The reaction [C6H5N]H* + ZnEt2 → [C6H5N]ZnEt* + C2H6 (ZnEt2 = diethylzinc) at a full inhibitor layer of aniline (bound by aniline + OH* → C6H6N* + H2O; 4.2 per nm²) on amorphous HfO2 film surface with an areal OH density of 6.7/nm² (lateral cell area 1.19 nm², under 10 Pa of gas) was studied in transition-state theory on r2SCAN+rVV10 (remark: not checked against measurements; one patch of a glass that a learned potential made; with estimated vibrations), where its common logarithm of the net per-site reaction rate in s⁻¹ at 150 °C, competition from other reactions ignored equals -14.3, its common logarithm of the net per-site reaction rate in s⁻¹ at 250 °C, competition from other reactions ignored equals -11.9 and its common logarithm of the net per-site reaction rate in s⁻¹ at 350 °C, competition from other reactions ignored equals -10.3.